## F-terminated m-ZrO<sub>2</sub>(-111) (18.0 F nm⁻²), reaction Zr* + F* + Hacnac(g) → Zr(acnac)* + HF(g) (acnac = 4-iminopent-2-en-2-olate) at a top Zr atom (originally bonded to 6 F; already out on the surface, 6.4 Å from its lattice site), surface: rebuilt, cell area: 1.33 nm²
HSE06-D3(BJ)//r2SCAN+rVV10 results
remark: not checked against measurements; includes a rearrangement of the surface; the surface has many rebuilt forms, and lower ones may exist; the surface is metastable, as it has a lower form
energy change on ligand uptake: -1.01 eV

## surface site with coordination number 5 on α-AlF<sub>3</sub>(01-12), reaction Al(OiPr)* + F* + iPrOH(g) → Al(OiPr)2* + HF(g) at a top Al atom (originally bonded to 5 F), 1.92 nm² slab cell
HSE06-D3(BJ)//r2SCAN+rVV10 results
remark: not checked against measurements; a state may be metastable
energy change on ligand uptake: 1.00 eV

## β-ZrF4(100) with one added ZrF4 unit, reaction Zr(OCH3)2* + F* + Si(CH3)3(OCH3)(g) → Zr(OCH3)3* + SiF(CH3)3(g) at the added Zr atom (originally bonded to 6 F), 1.54 nm² cell
ωB97M-V//r2SCAN+rVV10 results
remark: not checked against measurements
energy change on ligand uptake: -0.42 eV